Simulation summary

Crystal; Space group; Method; Result
monoclinic Li₂C₂O₄; P2₁/c, No. 14; DFT (r2SCAN); "electric field gradient Vzz at Li 0.107 ×10²¹ V/m²; ηQ(Li) 0.81; Li NQCC (absolute value) 0.104 MHz; Li NQR frequency ν_NQR (highest line) 0.057 MHz; electric field gradient Vzz at C 3.95 ×10²¹ V/m²; ηQ(C) 0.30"
V5Mo2Al2; P-1; DFT (r2SCAN); "electric field gradient Vzz at Mo 4.05 ×10²¹ V/m²; ηQ(Mo) 0.18; Mo NQCC (absolute value) 2.15 MHz; Mo NQR frequency ν_NQR (highest line) 0.642 MHz; electric field gradient Vzz at Al -1.58 ×10²¹ V/m²; ηQ(Al) 0.73"
monoclinic NaLiGaI₃; P2₁/m, No. 11; r2SCAN+rVV10; "electric field gradient Vzz at Na 0.68 ×10²¹ V/m²; ηQ(Na) 0.01; Na NQCC (absolute value) 1.72 MHz; Na NQR frequency ν_NQR (highest line) 0.859 MHz; electric field gradient Vzz at Li 0.027 ×10²¹ V/m²; ηQ(Li) 0.08"
triclinic Sr₂RhRuO₈; P1, No. 1; DFT (r2SCAN); "electric field gradient Vzz at Rh -6.37 ×10²¹ V/m²; ηQ(Rh) 0.61; electric field gradient Vzz at Ru 7.37 ×10²¹ V/m²; ηQ(Ru) 0.13; Ru NQCC (absolute value) 82.0 MHz; Ru NQR frequency ν_NQR (highest line) 24.5 MHz"
rhombohedral La₂Mg₁₅In₂; R3̄m, No. 166; DFT (r2SCAN); "electric field gradient Vzz at La 0.57 ×10²¹ V/m²; ηQ(La) 0.00; La NQCC (absolute value) 2.83 MHz; La NQR frequency ν_NQR (highest line) 0.606 MHz; electric field gradient Vzz at In -3.17 ×10²¹ V/m²; ηQ(In) 0.00"
rhombohedral Ac₃N₃Br; R3̄, No. 148; r2SCAN+rVV10; "electric field gradient Vzz at Br 2.73 ×10²¹ V/m²; ηQ(Br) 0.00; Br NQCC (absolute value) 20.4 MHz; Br NQR frequency ν_NQR (highest line) 10.2 MHz"
tetragonal Y₅GaTe₄; I4/m, No. 87; r2SCAN+rVV10; "electric field gradient Vzz at Ga 3.13 ×10²¹ V/m²; ηQ(Ga) 0.00; Ga NQCC (absolute value) 12.9 MHz; Ga NQR frequency ν_NQR (highest line) 6.46 MHz; electric field gradient Vzz at Te 4.26 ×10²¹ V/m²; ηQ(Te) 0.16"
Ti4VGe3; I4/mcm; DFT (r2SCAN); "electric field gradient Vzz at Ti -0.90 ×10²¹ V/m²; ηQ(Ti) 0.59; Ti NQCC (absolute value) 5.35 MHz; Ti NQR frequency ν_NQR (highest line) 1.10 MHz; electric field gradient Vzz at V -3.98 ×10²¹ V/m²; ηQ(V) 0.00"
Y2RhPt; Pmc21; DFT (r2SCAN); "electric field gradient Vzz at Rh 2.44 ×10²¹ V/m²; ηQ(Rh) 0.87"
monoclinic Rb₂K₂Hg₂O; C2/m, No. 12; DFT (r2SCAN); "electric field gradient Vzz at Rb 9.11 ×10²¹ V/m²; ηQ(Rb) 0.52; Rb NQCC (absolute value) 29.4 MHz; Rb NQR frequency ν_NQR (highest line) 15.3 MHz; electric field gradient Vzz at K -5.43 ×10²¹ V/m²; ηQ(K) 0.28"
orthorhombic Y₃AsO₇; Cmcm, No. 63; DFT (r2SCAN); "electric field gradient Vzz at As 10.6 ×10²¹ V/m²; ηQ(As) 0.09; As NQCC (absolute value) 79.7 MHz; As NQR frequency ν_NQR (highest line) 39.9 MHz"
tetragonal Ca₂Ir₄AlGe₃; P4̄m2, No. 115; DFT (r2SCAN); "electric field gradient Vzz at Ca 0.80 ×10²¹ V/m²; ηQ(Ca) 0.41; Ca NQCC (absolute value) 0.794 MHz; Ca NQR frequency ν_NQR (highest line) 0.167 MHz; electric field gradient Vzz at Al -0.85 ×10²¹ V/m²; ηQ(Al) 0.00"